First-principles data

crystal  space group  case  theory  remark  result
Rh  Fm-3m, No. 225  freestanding 1.75-nm-thick (110)-oriented thin film, number of atomic layers N = 13  PBEsol on rescaled r²SCAN geometries  functionals differ widely on its moments  electronic density of states at the Fermi energy, N(EF) 1.36 states/(eV atom)
NbP  I41md, No. 109  freestanding 0.42-nm-diameter nanowire oriented along the [110] direction, 4 atoms per unit cell, composition Nb2P2  r2SCAN meta-GGA  the relaxation wasn't fully converged; magnetic here, unlike the bulk, perhaps spuriously  electronic density of states at the Fermi energy, N(EF) 0.242 states/(eV atom)
HfN  Fm-3m  randomly placed Al atoms on Hf sites, 12.0 per 100 lattice sites, or 24% of the Hf sites  DFT (PBEsol)  -  electronic density of states at the Fermi energy, N(EF) 0.23 states/(eV atom)
Ag  Fm-3m, No. 225  freestanding 2.04-nm-diameter nanowire oriented along the [110] direction, 55-atom repeat unit  RPBE on rescaled r²SCAN geometries  -  electronic density of states at the Fermi energy, N(EF) 0.316 states/(eV atom)
Cu  Fm-3m  randomly placed P atoms on Cu sites, 2.9 per 100 lattice sites  r²SCAN on PBEsol geometries  -  electronic density of states at the Fermi energy, N(EF) 0.28 states/(eV atom)
Ir  Fm-3m  randomly placed interstitial C atoms, 2.9 per 100 lattice sites  DFT (PBEsol)  -  electronic density of states at the Fermi energy, N(EF) 0.91 states/(eV atom)
NiSi  Pnma  randomly placed Ni atoms on Si sites, 12.0 per 100 lattice sites, or 24% of the Si sites  DFT (PBEsol)  the lattice partly rebuilt itself on relaxing; a cell changed shape, which a film might not allow  electronic density of states at the Fermi energy, N(EF) 0.46 states/(eV atom)
W  Im-3m, No. 229  freestanding 1.75-nm-thick (100)-oriented thin film, number of atomic layers N = 11  r2SCAN meta-GGA  -  electronic density of states at the Fermi energy, N(EF) 0.655 states/(eV atom)
Al3Sc  Pm-3m, No. 221  H atoms dispersed at random in the lattice interstices, 5.8 for every 100 sites of the host lattice, starting from the site picked by a density functional theory search  DFT (PBEsol)  the interstitials may not be on their most stable site  electronic density of states at the Fermi energy, N(EF) 0.34 states/(eV atom)
Al3Lu  Pm-3m, No. 221  random distribution of Al on the Lu sublattice, Lu-site fraction 23%, overall site fraction 5.8/100  r²SCAN on PBEsol geometries  -  electronic density of states at the Fermi energy, N(EF) 0.35 states/(eV atom)
Ru  P63/mmc, No. 194  freestanding 0.64-nm-thick (0001)-oriented thin film, 3 layers of atoms, upper face decorated with ordered nitrogen adatoms at an areal density of 7.9 nm⁻²  r2SCAN meta-GGA  -  electronic density of states D(EF) per atom of the conducting material 1.14 states/(eV atom)
Mo  Im-3m  free-standing 0.73 nm thick (111) film, 8 atomic layers, with 5.8 Cl atoms/nm² adsorbed in an ordered layer on the top face  PBEsol on rescaled r²SCAN geometries  -  electronic density of states D(EF) per atom of the conducting material 0.853 states/(eV atom)
PtAl  P213  free-standing 1.58 nm diameter [100] nanowire, 66 atoms per repeat, as Al33Pt33  PBEsol on rescaled r²SCAN geometries  -  electronic density of states at the Fermi energy, N(EF) 0.286 states/(eV atom)
CoAl  Pm-3m, No. 221  freestanding 0.8-nm-thick (110)-oriented thin film, 4 layers of atoms, upper face decorated with ordered chlorine adatoms at an areal density of 8.9 nm⁻²  r²SCAN on rescaled PBEsol geometries  -  electronic density of states D(EF) per atom of the conducting material 0.753 states/(eV atom)
Ta  Im-3m, No. 229  freestanding 1.73-nm-diameter nanowire oriented along the [111] direction, 37-atom repeat unit  r2SCAN meta-GGA  magnetic here, unlike the bulk, perhaps spuriously; functionals differ widely on its moments; its moments gain little, and may vanish with more k-points  electronic density of states at the Fermi energy, N(EF) 0.935 states/(eV atom)
amorphous-phase Cu20Si80  -  amorphized by a melt-quench cycle  r²SCAN on PBEsol geometries  not fully relaxed; a learned potential made the glass  Fermi-level density of states 0.17 states/(eV atom)
TaSi2  P6222  randomly placed Ta vacancies, 5.8 per 100 lattice sites, or 17% of the Ta sites  DFT (PBEsol)  -  electronic density of states at the Fermi energy, N(EF) 0.29 states/(eV atom)
TiSi2  Cmcm, No. 63  random distribution of Ti on the Si sublattice, Si-site fraction 18%, overall site fraction 12.1/100  r²SCAN on PBEsol geometries  a cell changed shape, which a film might not allow  electronic density of states at the Fermi energy, N(EF) 0.50 states/(eV atom)
Pt  Fm-3m, No. 225  freestanding 0.42-nm-thick (110)-oriented thin film, number of atomic layers N = 3  DFT (PBEsol)  -  electronic density of states at the Fermi energy, N(EF) 1.67 states/(eV atom)
Mo3Al  Pm-3n, No. 223  randomly distributed Al vacancies, Al-site fraction 12%, overall site fraction 3.1/100  DFT (PBEsol)  -  electronic density of states at the Fermi energy, N(EF) 0.30 states/(eV atom)
NiSi2  Fm-3m, No. 225  random distribution of Ni on the Si sublattice, Si-site fraction 4%, overall site fraction 2.9/100  r²SCAN on PBEsol geometries  -  electronic density of states at the Fermi energy, N(EF) 0.22 states/(eV atom)
CuAl2  I4/mcm, No. 140  freestanding 1.72-nm-diameter nanowire oriented along the [001] direction, 78 atoms per unit cell, composition Al52Cu26  PBEsol on rescaled r²SCAN geometries  -  electronic density of states at the Fermi energy, N(EF) 0.441 states/(eV atom)
PtSi  Pnma, No. 62  freestanding 0.74-nm-diameter nanowire oriented along the [100] direction, 16 atoms per unit cell, composition Pt8Si8  PBEsol + non-self-consistent spin-orbit coupling on rescaled r²SCAN geometries  partly reconstructed from the ideal cut  Fermi-level density of states D(EF) after broadening (EF lying in the energy gap) 0.478 states/(eV atom)
Nb  Im-3m, No. 229  freestanding 1.83-nm-thick (100)-oriented thin film, number of atomic layers N = 11  PBEsol + non-self-consistent spin-orbit coupling on rescaled r²SCAN geometries  -  electronic density of states at the Fermi energy, N(EF) 1.12 states/(eV atom)